Computed values

With DD-PBE0 on HSE06 geometries, we obtain for Sc$_{Hf}$ in ferroelectric orthorhombic hafnium oxide (q = +1, S = 1, approximate C1 symmetry) (remark: a lower, rearranged state exists; the electron may be partly the host's own) a net spin on all the Hf atoms of -0.06 electrons, a net spin on all the O atoms of 2.07 electrons and a net spin on all the Sc atoms of -0.02 electrons.